First-principles data

- Sr4Mn3ReSi4 [I-42m]: DFT-r2SCAN (remark: doubtful: the cell and its end members may not have kept one structure) ΔE_mix vs. P4/nmm SrMnSi and P4/nmm SrReSi -70.66 meV/atom